DFT results

r²SCAN run on Rh3Ca2Si [No. 166] finished: formation energy per atom = -0.74 eV/atom
r²SCAN run on Tl2Ca2Te3 [R-3m] finished: formation energy per atom = -1.24 eV/atom
HSE06 run on UCa3Si2O10 [No. 12] finished: formation energy per atom = -3.21 eV/atom
r²SCAN run on Al4Fe5O2N3 [No. 115] finished: formation energy per atom = -1.27 eV/atom
r²SCAN run on barium metastannate (BaSnO3) [No. 194] finished: formation energy per atom = -2.43 eV/atom
r²SCAN run on Hf2InNS2 [No. 166] finished: formation energy per atom = -1.48 eV/atom
r2SCAN+rVV10 run on Ni22Ge7S4 [No. 38] finished: formation energy per atom = -0.28 eV/atom
r2SCAN+rVV10 run on Sn2In3Cu3Pt2Hf5 [No. 5] finished: formation energy per atom = -0.56 eV/atom
r²SCAN run on MgLi6Te4 [No. 63] finished: formation energy per atom = -1.15 eV/atom
r²SCAN run on GeMoO5 [No. 85] finished: formation energy per atom = -1.91 eV/atom
r²SCAN run on IrRbO3 [No. 194] finished: formation energy per atom = -1.16 eV/atom
HSE06 run on HfGa3LaCa2Si2O14 [No. 5] finished: formation energy per atom = -2.88 eV/atom
r2SCAN+U+rVV10 run on nickel(II) molybdate (NiMoO4) [No. 2] finished: formation energy per atom = -1.72 eV/atom; vs lab value: NiMoO4 (C2/m): formation enthalpy -251.3 kcal/mol (298 K)
r2SCAN+rVV10 run on MoB2S4 [No. 174] finished: formation energy per atom = -0.67 eV/atom
r2SCAN+rVV10 run on Hf9Bi6Te16 [No. 147] finished: formation energy per atom = -0.73 eV/atom
r2SCAN+rVV10 run on PtMn2Zn37Te40 [No. 6] finished: formation energy per atom = -0.51 eV/atom